compound & symmetry & system & functional & work function [eV] \\
\hline
Co2 Pt1 & - & (110)-oriented slab, ≈7-Å-thick layer, film plane {100} in the underlying cubic frame, outermost Co exchanged for Rh & AM05 & 5.11 \\
Cd4HgO5 & C2/m & (100) surface, 19.3 Å film & optPBE-vdW & 5.01 \\
hexagonal Mo1 Ni5 & P-62m & (10-10) surface plane, film thickness 3.8 Å & r2SCAN & 4.86 \\
cubic Ag1 Pt1 Sc1 Zn1 & F-43m & (110) surface plane, film thickness 11.3 Å & SCAN+rVV10 & 4.27 \\
HfFeRhAl & - & (110) film, about 9 Å thick & PBEsol & 4.45 \\
trigonal As2 La1 Pd2 Sr1 & P-3m1 & (11-20) surface plane, film thickness 6.5 Å & PBEsol & 3.88 \\
NbPtCu & P-6m2 & (11-20) surface, 10.8 Å film & PBEsol & 4.79 \\
hexagonal Hf3 Mg3 Zr1 & P6$_3$/m & (0001) surface plane, film thickness 9.9 Å & r2SCAN+SOC & 4.09 \\